First-principles data

r2SCAN on HSE06 geometries gives a vacancy of N in beta-Si3N4 (P63/m) (charge -2, spin 1/2, on the N site with 3 Si at a mean 1.74 Å, about Cs symmetry, nucleus: N with 3 Si at 1.71 to 1.82 Å, 3.79 Å from the atom with the most spin, mean of 2 alike) (remark: in a test radical the isotropic part was over 25% off the all-electron value) an isotropic ¹⁴N hfcc of 39.6 MHz and a ¹⁴N dipolar HFCC A_dip (A∥ = A_iso + 2A_dip) of 1.69 MHz.